Calculated properties

At the r2SCAN+D3(BJ) level, the (001) surface of SnO$_{2}$ in Pnma, no. 62 (11.3 Å thick film) shows a calculated smallest direct gap of 2.244 eV. Measurements on SnO2 (P42/mnm) find a band gap of 3.6 eV (n-type).
According to SCAN+rVV10, the (100) surface of Fr$_{4}$RbBr$_{5}$ in Immm, no. 71 (10.2 Å thick film) has a calculated smallest direct gap of 4.069 eV.
According to r2SCAN+rVV10, the (100) surface of Al5P3Sb2 in Imm2 (6.1 Å film) has a calculated smallest direct gap of 0.480 eV.
At the r2SCAN+SOC level, the (100) surface of MgPb$_{2}$SSe$_{2}$ in Imm2, no. 44 (4.1 Å thick film) shows a calculated smallest direct gap of 2.165 eV.
At the DFT-r2SCAN level, the (001) surface of CsI$_{4}$ in P2$_{1}$/c, no. 14 (15.3 Å thick film) shows a calculated smallest direct gap of 2.011 eV.
According to DFT (LDA), the (110) surface of Sc$_{4}$GeTe$_{4}$ in C2/m, no. 12 (7.6 Å thick film) has a calculated smallest direct gap of 0.589 eV.
According to DFT-PBEsol, the (100) surface of KLiCrO$_{4}$ in I$\bar{4}$, no. 82 (13.8 Å thick film) has a calculated smallest direct gap of 2.917 eV.
According to HSE12s, the (110) surface of Cs$_{2}$SrZn$_{2}$Se$_{4}$ in C2/m, no. 12 (12.2 Å thick film) has a calculated smallest direct gap of 2.972 eV.
According to DFT-PBEsol, CsAsF$_{4}$ in C2, no. 5 has a calculated smallest direct gap of 4.732 eV.
According to DFT-HSE06, the (11$\bar{2}$0) surface of InGaO$_{2}$ in R$\bar{3}$m, no. 166 (9.0 Å thick film) (remark: doubtful) has a calculated smallest direct gap of 1.076 eV.
According to DFT-HSE06, the (001) surface of Ba5P4 in Cmce (12.5 Å film) has a calculated smallest direct gap of 1.403 eV.
At the DFT (LDA) level, the (010) surface of BeHgS$_{2}$ in Pmn2$_{1}$, no. 31 (15.3 Å thick film) shows a calculated smallest direct gap of 1.140 eV.
At the HSE12s level, Li$_{2}$TeI$_{6}$ in R$\bar{3}$, no. 148 shows a calculated smallest direct gap of 2.778 eV.
According to r2SCAN+D4, the (010) surface of Mg3SSe2 in Immm (10.7 Å film) has a calculated smallest direct gap of 3.129 eV.
At the HISS level, the (10-10) surface of CdSn3Se4 in R-3m (3.6 Å film) shows a calculated smallest direct gap of 0.967 eV.
According to HISS+SOC, La2AgP2O in C2/m has a calculated smallest direct gap of 0.853 eV and a hole mass (harmonic mean over directions) of 0.592 m_e.